We ran HSE06 on a Ca2SnTe3(11-20) slab in P-3m1, #164 (d_slab = 6.7 Å) and found that its calculated band-gap energy is 0.59 eV.

When a neutral S vacancy (site 2 of 3) in Pb6S5Te in C2/m (36-atom cell, from the pure elements) is calculated with PET-MAD-S 1.6 (machine-learned potential), the ΔE_f is 2.83 eV.

When a Ru4Ni(110) slab in Immm, #71 (d_slab = 8.6 Å) is calculated with MACE-MPA-0 (machine-learned potential), the specific surface energy is 2.21 J/m2.

When IrNi7GeSi7 in Pm is calculated with rMS-RPBEl, the near-Fermi-level density of states (DOS, window half-width ≈ 0.4 eV) is 0.271 states/eV per atom.